DFT results

| compound | system | method | remark | result |
|---|---|---|---|---|
| free pair of neutral calcium and iodine atoms | lowest electronic state found, classical scattering by the repulsive part of the potential, by centre-of-mass energy | scalar-relativistic Hartree-Fock | not checked against measurements | momentum-transfer cross section (at 100 eV) 5.29 Å²; momentum-transfer cross section (at 300 eV) 3.04 Å²; momentum-transfer cross section (at 1000 eV) 1.48 Å²; momentum-transfer cross section (at 3000 eV) 0.732 Å² |
| free pair of neutral gallium and cesium atoms | lowest electronic state found, classical scattering by the repulsive part of the potential, by centre-of-mass energy | scalar-relativistic Hartree-Fock | not checked against measurements | momentum-transfer cross section (at 100 eV) 5.04 Å²; momentum-transfer cross section (at 300 eV) 3.04 Å²; momentum-transfer cross section (at 1000 eV) 1.68 Å²; momentum-transfer cross section (at 3000 eV) 0.880 Å² |
| an isolated pair of neutral F and K atoms | lowest electronic state found, classical scattering by the repulsive part of the potential, by centre-of-mass energy | scalar-relativistic ωB97M-V | not checked against measurements | momentum-transfer cross section (at 100 eV) 2.22 Å²; momentum-transfer cross section (at 300 eV) 1.28 Å²; momentum-transfer cross section (at 1000 eV) 0.595 Å²; momentum-transfer cross section (at 3000 eV) 0.237 Å² |
| free pair of neutral oxygen and neon atoms | lowest electronic state found, classical scattering by the repulsive part of the potential, by centre-of-mass energy | scalar-relativistic MP2 | not checked against measurements | momentum-transfer cross section (at 100 eV) 1.49 Å²; momentum-transfer cross section (at 300 eV) 0.816 Å²; momentum-transfer cross section (at 1000 eV) 0.354 Å²; momentum-transfer cross section (at 3000 eV) 0.127 Å² |
| free pair of neutral helium and iron atoms | lowest electronic state found, classical scattering by the repulsive part of the potential, by centre-of-mass energy | scalar-relativistic Hartree-Fock | not checked against measurements | momentum-transfer cross section (at 100 eV) 1.19 Å²; momentum-transfer cross section (at 300 eV) 0.558 Å²; momentum-transfer cross section (at 1000 eV) 0.221 Å²; momentum-transfer cross section (at 3000 eV) 0.0761 Å² |
| an isolated pair of neutral Rb and Ta atoms | lowest electronic state found, classical scattering by the repulsive part of the potential, by centre-of-mass energy | scalar-relativistic ωB97M-V | not checked against measurements | momentum-transfer cross section (at 100 eV) 5.15 Å²; momentum-transfer cross section (at 300 eV) 3.25 Å²; momentum-transfer cross section (at 1000 eV) 1.81 Å²; momentum-transfer cross section (at 3000 eV) 1.00 Å² |
| free pair of neutral cobalt and hafnium atoms | lowest electronic state found, classical scattering by the repulsive part of the potential, by centre-of-mass energy | scalar-relativistic PBE0 | not checked against measurements | momentum-transfer cross section (at 100 eV) 3.83 Å²; momentum-transfer cross section (at 300 eV) 2.56 Å²; momentum-transfer cross section (at 1000 eV) 1.52 Å²; momentum-transfer cross section (at 3000 eV) 0.851 Å² |
| free pair of neutral beryllium and silicon atoms | lowest electronic state found, classical scattering by the repulsive part of the potential, by centre-of-mass energy | scalar-relativistic MP2 | not checked against measurements | momentum-transfer cross section (at 100 eV) 1.58 Å²; momentum-transfer cross section (at 300 eV) 0.757 Å²; momentum-transfer cross section (at 1000 eV) 0.285 Å²; momentum-transfer cross section (at 3000 eV) 0.0900 Å² |
| free pair of neutral fluorine and cesium atoms | lowest electronic state found, classical scattering by the repulsive part of the potential, by centre-of-mass energy | scalar-relativistic r2SCAN | not checked against measurements | momentum-transfer cross section (at 100 eV) 3.28 Å²; momentum-transfer cross section (at 300 eV) 2.04 Å²; momentum-transfer cross section (at 1000 eV) 1.00 Å²; momentum-transfer cross section (at 3000 eV) 0.463 Å² |
| free pair of neutral zinc and thallium atoms | lowest electronic state found, classical scattering by the repulsive part of the potential, by centre-of-mass energy | scalar-relativistic MP2 | not checked against measurements | momentum-transfer cross section (at 100 eV) 4.78 Å²; momentum-transfer cross section (at 300 eV) 3.11 Å² |
| free pair of neutral sulfur and indium atoms | lowest electronic state found, classical scattering by the repulsive part of the potential, by centre-of-mass energy | scalar-relativistic r2SCAN | not checked against measurements | momentum-transfer cross section (at 100 eV) 3.99 Å²; momentum-transfer cross section (at 300 eV) 2.43 Å²; momentum-transfer cross section (at 1000 eV) 1.29 Å² |
| free pair of neutral ruthenium and barium atoms | lowest electronic state found, classical scattering by the repulsive part of the potential, by centre-of-mass energy | scalar-relativistic r2SCAN | not checked against measurements | momentum-transfer cross section (at 100 eV) 5.13 Å²; momentum-transfer cross section (at 300 eV) 3.47 Å²; momentum-transfer cross section (at 1000 eV) 1.98 Å²; momentum-transfer cross section (at 3000 eV) 1.08 Å² |
| free pair of neutral bromine and yttrium atoms | lowest electronic state found, classical scattering by the repulsive part of the potential, by centre-of-mass energy | scalar-relativistic CCSD(T) | not checked against measurements; less sure, as one determinant describes the pair poorly | momentum-transfer cross section (at 100 eV) 4.96 Å²; momentum-transfer cross section (at 300 eV) 2.97 Å²; momentum-transfer cross section (at 1000 eV) 1.53 Å²; momentum-transfer cross section (at 3000 eV) 0.809 Å² |
| free pair of neutral sulfur and gallium atoms | lowest electronic state found, classical scattering by the repulsive part of the potential, by centre-of-mass energy | scalar-relativistic r2SCAN | not checked against measurements | momentum-transfer cross section (at 100 eV) 3.20 Å²; momentum-transfer cross section (at 300 eV) 1.88 Å²; momentum-transfer cross section (at 1000 eV) 0.981 Å²; momentum-transfer cross section (at 3000 eV) 0.464 Å² |
| an isolated pair of neutral C and Ta atoms | lowest electronic state found, classical scattering by the repulsive part of the potential, by centre-of-mass energy | scalar-relativistic ωB97M-V | not checked against measurements | momentum-transfer cross section (at 100 eV) 2.57 Å²; momentum-transfer cross section (at 300 eV) 1.57 Å²; momentum-transfer cross section (at 1000 eV) 0.782 Å²; momentum-transfer cross section (at 3000 eV) 0.366 Å² |
| free pair of neutral cadmium and xenon atoms | lowest electronic state found, classical scattering by the repulsive part of the potential, by centre-of-mass energy | scalar-relativistic r2SCAN | not checked against measurements | momentum-transfer cross section (at 100 eV) 5.69 Å²; momentum-transfer cross section (at 300 eV) 3.65 Å²; momentum-transfer cross section (at 1000 eV) 2.08 Å²; momentum-transfer cross section (at 3000 eV) 1.12 Å² |
| free pair of neutral tin and tungsten atoms | lowest electronic state found, classical scattering by the repulsive part of the potential, by centre-of-mass energy | scalar-relativistic CCSD(T) | not checked against measurements | momentum-transfer cross section (at 100 eV) 5.58 Å² |
| free pair of neutral sulfur and yttrium atoms | lowest electronic state found, classical scattering by the repulsive part of the potential, by centre-of-mass energy | scalar-relativistic r2SCAN | not checked against measurements | momentum-transfer cross section (at 100 eV) 4.02 Å²; momentum-transfer cross section (at 300 eV) 2.40 Å²; momentum-transfer cross section (at 1000 eV) 1.15 Å²; momentum-transfer cross section (at 3000 eV) 0.549 Å² |
| free pair of neutral argon and osmium atoms | lowest electronic state found, classical scattering by the repulsive part of the potential, by centre-of-mass energy | scalar-relativistic CCSD(T) | not checked against measurements | momentum-transfer cross section (at 100 eV) 4.18 Å²; momentum-transfer cross section (at 300 eV) 2.63 Å²; momentum-transfer cross section (at 1000 eV) 1.43 Å² |
| an isolated pair of neutral H and Pb atoms | lowest electronic state found, classical scattering by the repulsive part of the potential, by centre-of-mass energy | scalar-relativistic r2SCAN | not checked against measurements | momentum-transfer cross section (at 100 eV) 1.30 Å²; momentum-transfer cross section (at 300 eV) 0.634 Å²; momentum-transfer cross section (at 1000 eV) 0.246 Å²; momentum-transfer cross section (at 3000 eV) 0.0897 Å² |
| free pair of neutral magnesium and chlorine atoms | lowest electronic state found, classical scattering by the repulsive part of the potential, by centre-of-mass energy | scalar-relativistic CCSD(T) | not checked against measurements | momentum-transfer cross section (at 100 eV) 2.87 Å²; momentum-transfer cross section (at 300 eV) 1.49 Å²; momentum-transfer cross section (at 1000 eV) 0.686 Å²; momentum-transfer cross section (at 3000 eV) 0.275 Å² |
| free pair of neutral boron and zinc atoms | lowest electronic state found, classical scattering by the repulsive part of the potential, by centre-of-mass energy | scalar-relativistic r2SCAN | not checked against measurements | momentum-transfer cross section (at 100 eV) 1.91 Å²; momentum-transfer cross section (at 300 eV) 1.05 Å²; momentum-transfer cross section (at 1000 eV) 0.471 Å²; momentum-transfer cross section (at 3000 eV) 0.189 Å² |
| free pair of neutral beryllium and palladium atoms | lowest electronic state found, classical scattering by the repulsive part of the potential, by centre-of-mass energy | scalar-relativistic LDA | not checked against measurements | momentum-transfer cross section (at 100 eV) 2.16 Å²; momentum-transfer cross section (at 300 eV) 1.21 Å²; momentum-transfer cross section (at 1000 eV) 0.543 Å²; momentum-transfer cross section (at 3000 eV) 0.229 Å² |
| free pair of neutral calcium and platinum atoms | lowest electronic state found, classical scattering by the repulsive part of the potential, by centre-of-mass energy | scalar-relativistic LDA | not checked against measurements | momentum-transfer cross section (at 100 eV) 4.13 Å²; momentum-transfer cross section (at 300 eV) 2.67 Å²; momentum-transfer cross section (at 1000 eV) 1.51 Å²; momentum-transfer cross section (at 3000 eV) 0.799 Å² |